Calculated properties

When Pd₂B [C2/m, No. 12] is calculated with r²SCAN-L, the density of states N(E) averaged over approximately E_F ± 0.2 eV is 0.358 states/eV per atom. When PbGeP₂ [I-42d, No. 122] (in the CdGeP₂ lattice) is calculated with WC, the density of states N(E) averaged over approximately E_F ± 0.2 eV is 0.344 states/eV per atom. When In₂BNP₂ [Cm, No. 8] ([001] axis strained uniaxially by -2.25%) is calculated with optPBE-vdW, the density of states N(E) averaged over approximately E_F ± 0.2 eV is 0.034 states/eV per atom, the energy relative to the unstrained structure is 2.980 meV/atom and the σ (uniaxial, tension positive) is -2.355 GPa. We ran PBEsol on Au₃Nb [P4/mmm, No. 123] and found that its density of states N(E) averaged over approximately E_F ± 0.2 eV is 0.554 states/eV per atom, its Fermi velocity averaged over the Fermi surface is 6.212 10⁵ m/s, its polycrystalline shear modulus in the Voigt-Reuss-Hill approximation is 48.31 GPa, its polycrystalline Young's modulus (Hill) is 133.3 GPa, its elastic constant C11 is 236.3 GPa and its elastic constant C12 is 145.2 GPa. When Ga₅HfTi₂ [I4mm, No. 107] (in the Sc₂HfGa₅ lattice) is calculated with HSE06, the density of states N(E) averaged over approximately E_F ± 0.2 eV is 0.482 states/eV per atom. When Sn3Ge2 [Imm2] (at 0.5 GPa) is calculated with HSE06, the density of states N(E) averaged over approximately E_F ± 0.2 eV is 0.031 states/eV per atom. When LuCoC2 [Amm2] (+0.75% shear strain between [001] and [010]) is calculated with SCAN+rVV10, the density of states N(E) averaged over approximately E_F ± 0.2 eV is 0.348 states/eV per atom, the energy relative to the unstrained structure is 0.291 meV/atom and the shear stress τ is 1.122 GPa. When NiIr [P4/mmm, No. 123] is calculated with HSE03, the density of states N(E) averaged over approximately E_F ± 0.2 eV is 0.754 states/eV per atom and the Fermi velocity averaged over the Fermi surface is 6.048 10⁵ m/s.